L1₁-ordered CuPt, Pb replacing Pt, sublattice concentration 1/16 | DFT-HSE06 | electronic density of states near the Fermi level (within about 0.4 eV): 0.348 states/eV per atom
In₂Au₂Pd₃ (space group #166), neutral In-site vacancy, calculated in a cell of 28 atoms | r2SCAN-L | electronic density of states near the Fermi level (within about 0.4 eV): 0.387 states/eV per atom
Zr5Pb3 (space group P63/mcm), Ti substituting for Zr (8-fold site), 1 in 20 | SG4 | electronic density of states near the Fermi level (within about 0.4 eV): 0.746 states/eV per atom
Al₃Co₂Ru (space group #123), neutral Al-site vacancy (8-fold site), calculated in a cell of 24 atoms | DFT-r2SCAN | electronic density of states near the Fermi level (within about 0.4 eV): 0.643 states/eV per atom
TaHfN₂ (space group #164), Sn replacing Hf, sublattice concentration 1/9 | HSE12s | electronic density of states near the Fermi level (within about 0.4 eV): 0.278 states/eV per atom
Ir₃VCa₂ (space group #194) | MS-B86bl | electronic density of states near the Fermi level (within about 0.4 eV): 0.732 states/eV per atom
SnMg₇ (space group #139) | DFT-PBEsol | electronic density of states near the Fermi level (within about 0.4 eV): 0.393 states/eV per atom
Pt₃Ni₅Si₄ (space group #121) | HSEsol | electronic density of states near the Fermi level (within about 0.4 eV): 0.270 states/eV per atom | mixing enthalpy with respect to I4/mmm Pt₂Si and I4/mmm Ni₂Si: -29.35 meV per atom
TiTa₅C₅Si (space group #8), O replacing C (site 4 of 5), 10% O doping | DFT-PBEsol | electronic density of states near the Fermi level (within about 0.4 eV): 0.350 states/eV per atom
PtCuAl6 (space group Pmmm), Si substituting for Al (site 1 of 3), 1 in 24 | DFT-PBEsol | electronic density of states near the Fermi level (within about 0.4 eV): 0.344 states/eV per atom
6R-TaSe2 (space group R3m), Au substituting for Ta (site 1 of 2), 1 in 8 | rVV10 | electronic density of states near the Fermi level (within about 0.4 eV): 0.577 states/eV per atom
LaCuGa (space group P31m), neutral H interstitial, 27-atom cell | DFT-r2SCAN | electronic density of states near the Fermi level (within about 0.4 eV): 0.501 states/eV per atom
TiWO₄ (space group #119), F replacing O (next to 2 Ti and 1 W), 5% F doping | r2SCAN+SOC | electronic density of states near the Fermi level (within about 0.4 eV): 0.247 states/eV per atom
CrSb₃SeS₇ (space group #160) | revTPSS | electronic density of states near the Fermi level (within about 0.4 eV): 0.295 states/eV per atom | near-E_F spin polarization: -5.21 % | maximum local spin moment: 2.488 Bohr magnetons
ZrTiCSe (space group P63mc), neutral Ti interstitial, 32-atom cell | DFT-HSE06 | electronic density of states near the Fermi level (within about 0.4 eV): 0.267 states/eV per atom
Ti4GeN3 (space group P63/mmc), C substituting for N (site 1 of 2), 16.7% C | DFT-PBEsol | electronic density of states near the Fermi level (within about 0.4 eV): 0.403 states/eV per atom